Computed values

Task: estimate the DFT-HSE06 result for Ti2N2ICl (Pmma).
Answer: theoretical E_g (direct) 0.95 eV